First-principles data

- monoclinic Ge2InSbTe5 in Cm: GGA-PBE a-axis length 13.51 Å, lattice constant b 6.091 Å, lattice parameter c 9.773 Å, ρ 5.767 g/cm³, mean NN distance 2.817 Å, cell angle beta (conventional cell) 133.1 °; vs measured: Ge2InSbTe5 (trigonal, P-3m1): density 6.4356 g/cm³ (X-ray density from lattice parameters)
- orthorhombic MoO6Re in Cmmm: GGA-PBE a-axis length 7.393 Å, lattice constant b 12.82 Å, lattice parameter c 7.589 Å, ρ 5.237 g/cm³, mean NN distance 1.886 Å
- Pb3SeTe2 in P-3m1, at 1 GPa: GGA-PBE a-axis length 4.522 Å, lattice parameter c 11.07 Å, ρ 8.094 g/cm³, mean NN distance 3.175 Å, smallest first-neighbour distance of lead 3.110 Å, maximum first-shell bond length around lead 3.245 Å
- 2H-CSi, (0001) in-plane biaxial strain of +1%: GGA-PBEsol a-axis length 3.108 Å, lattice parameter c 5.040 Å, ρ 3.157 g/cm³, mean NN distance 1.898 Å, smallest first-neighbour distance of silicon 1.898 Å, maximum first-shell bond length around silicon 1.901 Å; vs measured: unstrained CSi (α (2H), P63mc): density 3.18 g/cm³ (single crystal, whiskers); unstrained CSi (α, wurtzite, P63mc): a = 3.081, c = 5.039 Å